Simulation summary

| Compound | Space group | Functional | Energy of mixing ΔE_mix (reference states: HgCdSeTe and HgCdSeS, both in space group Pmm2) [meV atom⁻¹] |
|---|---|---|---|
| Cd2Hg2SSe2Te | Cmm2 | Stillinger-Weber (force field) | 8.331 |